- BH2 adsorbed on Ru(0001) already carrying 23.6 B adatoms per square nanometre, cell cross-section 1.02 nm^2: rev-vdW-DF2 (remark: the layer has a lower arrangement that the search missed; the search may have missed a lower arrangement of the layer) shortest bond from adsorbate B to surface B 1.67 Å, longest boron-hydrogen bond length in the adsorbate 1.21 Å